First-principles data

Within r²SCAN+SOC, Ba<sub>2</sub>InAlSe<sub>5</sub> (space group Cmc2<sub>1</sub>, no. 36) is found to have a SOC-induced valence-band spin splitting of 0.00 meV, a k-linear spin-splitting coefficient of the valence band of 0.16 eV Å, a CB spin splitting of 0.00 meV and a spin-splitting parameter α of the conduction band of 0.08 eV Å.
RbLiSnSe2 (space group C2/m) was studied in r²SCAN+SOC, where its SOC-induced valence-band spin splitting equals 0.00 meV, its k-linear spin-splitting coefficient of the valence band equals 0.00 eV Å, its CB spin splitting equals 0.00 meV and its spin-splitting parameter α of the conduction band equals 0.00 eV Å.
AgC<sub>4</sub>N<sub>3</sub> (space group Ima2, no. 46) was studied in r²SCAN+SOC, where its SOC-induced valence-band spin splitting equals 5 meV and its CB spin splitting equals 0.00 meV.
titanite-type CaGe<sub>2</sub>O<sub>5</sub> (space group C2/c, no. 15) was studied in r²SCAN+SOC, where its SOC-induced valence-band spin splitting equals 0.00 meV, its k-linear spin-splitting coefficient of the valence band equals 0.00 eV Å, its CB spin splitting equals 0.00 meV and its spin-splitting parameter α of the conduction band equals 0.00 eV Å.
C11H15N3O3 (space group P21) was studied in r²SCAN+SOC, where its SOC-induced valence-band spin splitting equals 0.00 meV and its CB spin splitting equals 1 meV.
Within r²SCAN+SOC, ordered YAgTe<sub>0.5</sub>Se<sub>1.5</sub> (space group Cm, no. 8) is found to have a SOC-induced valence-band spin splitting of 0.00 meV, a k-linear spin-splitting coefficient of the valence band of 0.11 eV Å, a CB spin splitting of 0.00 meV and a spin-splitting parameter α of the conduction band of 0.06 eV Å.
Within r²SCAN+SOC, C<sub>4</sub>H<sub>6</sub>O<sub>4</sub>Zn (space group P2<sub>1</sub>/c, no. 14) is found to have a SOC-induced valence-band spin splitting of 0.00 meV, a k-linear spin-splitting coefficient of the valence band of 0.00 eV Å, a CB spin splitting of 0.00 meV and a spin-splitting parameter α of the conduction band of 0.00 eV Å.
ordered Hg<sub>0.5</sub>Zn<sub>0.5</sub>Se (space group R3m, no. 160) was studied in r²SCAN+SOC, where its SOC-induced valence-band spin splitting equals 4 meV, its k-linear spin-splitting coefficient of the valence band equals 0.10 eV Å, its CB spin splitting equals 0.00 meV and its spin-splitting parameter α of the conduction band equals 0.23 eV Å.
LaCuZnAs2 (space group P3m1) was studied in r²SCAN+SOC, where its SOC-induced valence-band spin splitting equals 0.00 meV, its k-linear spin-splitting coefficient of the valence band equals 0.06 eV Å and its CB spin splitting equals 0.00 meV.
Within r²SCAN+SOC, C<sub>14</sub>H<sub>14</sub>N<sub>4</sub> (space group P-1, no. 2) is found to have a SOC-induced valence-band spin splitting of 0.00 meV, a k-linear spin-splitting coefficient of the valence band of 0.00 eV Å, a CB spin splitting of 0.00 meV and a spin-splitting parameter α of the conduction band of 0.00 eV Å.
Within r²SCAN+SOC, KSbCl4 (space group C2/c) is found to have a SOC-induced valence-band spin splitting of 0.00 meV, a k-linear spin-splitting coefficient of the valence band of 0.00 eV Å, a CB spin splitting of 0.00 meV and a spin-splitting parameter α of the conduction band of 0.00 eV Å.
K<sub>2</sub>Zn<sub>3</sub>Cl<sub>8</sub> (space group C2/m, no. 12) was studied in r²SCAN+SOC, where its SOC-induced valence-band spin splitting equals 0.00 meV, its k-linear spin-splitting coefficient of the valence band equals 0.00 eV Å, its CB spin splitting equals 0.00 meV and its spin-splitting parameter α of the conduction band equals 0.00 eV Å.